Simulation summary

| Formula | Space group | Method | Remark | Al2B2PAs3–Al2B2PSb3 mixing energy (Cm endmembers as reference) [meV/atom] |
|---|---|---|---|---|
| triclinic Al4B4P2Sb5As | P1 | DFT-PBEsol | doubtful: it relaxed to a cell whose proportions differ from the given one's by over 8% | 37.15 |